Computed values

transition-state theory on rev-vdW-DF2//r²SCAN+rVV10 run on bare Ru(0001) slab, reaction Ru(EtCp)2 → C14H17Ru* + H* (by C-H scission; Ru(EtCp)2 = bis(ethylcyclopentadienyl)ruthenium) at a full inhibitor layer of 3-hexyne (bound by hexyne → C6H9* + ½ H2; 3.2 per nm²), less one molecule per cell,, 1.57 nm² supercell, gas pressure 10 Pa (remark: not checked against measurements; with estimated vibrations) finished: Arrhenius activation energy for reaction from the adsorbed state (250 °C) = 0.70 eV, decadic logarithm of the rate coefficient in s⁻¹ for reaction out of the adsorbed state at 250 °C = 6.1, lg(k_rev/s⁻¹), T = 250 °C = 8.0, base-10 logarithm of the reactive sticking coefficient, 250 °C = -6.9
transition-state theory on r²SCAN+rVV10 run on pristine TiN(100), reaction [C2H5O]* + Ru(PhEt)(Et-chd) → [C2H5O]Ru(PhEt)* + Et-chd (Ru(PhEt)(Et-chd) = (1-ethyl-1,4-cyclohexadiene)(ethylbenzene)ruthenium) at a full inhibitor layer of ethanol (bound by EtOH → C2H5O* + ½ H2; 6.7 per nm²), less one molecule per cell,, 1.78 nm² supercell, gas pressure 10 Pa (remark: not checked against measurements; from a constrained structure, not a true saddle; its electronic state is in doubt; with estimated vibrations) finished: Arrhenius activation energy for reaction from the adsorbed state (250 °C) = 4.09 eV, log10 of the prefactor of the reaction from the adsorbed state in s⁻¹ at 250 °C = 13.9, decadic logarithm of the rate coefficient in s⁻¹ for reaction out of the adsorbed state at 250 °C = -25.5
transition-state theory on rev-vdW-DF2//r²SCAN+rVV10 run on amorphous SiO2 with 4.1 OH per 100 Å² of surface, reaction Mo(cht)(CO)3 → Mo(cht)(CO)2* + CO (Mo(cht)(CO)3 = tricarbonyl(cycloheptatriene)molybdenum) at a full inhibitor layer of (dimethylamino)trimethylsilane (bound by SiMe3(NMe2) + H* → SiC3H9* + C2H7N; 2.8 per nm²), less one molecule per cell,, 1.45 nm² supercell, gas pressure 10 Pa (remark: not checked against measurements; from a constrained structure, not a true saddle; one patch of a glass that a learned potential made; the slab has a lower form; with estimated vibrations) finished: Arrhenius activation energy for reaction from the adsorbed state (250 °C) = 2.06 eV, decadic logarithm of the rate coefficient in s⁻¹ for reaction out of the adsorbed state at 250 °C = -7.1, lg(k_rev/s⁻¹), T = 250 °C = 6.8, base-10 logarithm of the reactive sticking coefficient, 250 °C = -19.5
transition-state theory on r²SCAN+rVV10 run on amorphous HfO2 with 6.7 OH per nm², reaction O-H* + Ru(EtCp)2 → O-Ru(EtCp)* + EtCpH (Ru(EtCp)2 = bis(ethylcyclopentadienyl)ruthenium) at a full inhibitor layer of aniline (bound by aniline + OH* → C6H6N* + H2O; 4.2 per nm²), 1.19 nm² cell, gas at 10 Pa (remark: not checked against measurements; from a constrained structure, not a true saddle; one patch of a glass that a learned potential made; with estimated vibrations) finished: Arrhenius activation energy for reaction from the adsorbed state (250 °C) = 5.38 eV, log10 of the prefactor of the reaction from the adsorbed state in s⁻¹ at 250 °C = 12.5, decadic logarithm of the rate coefficient in s⁻¹ for reaction out of the adsorbed state at 250 °C = -39.4, base-10 logarithm of the reactive sticking coefficient, 250 °C = -51.2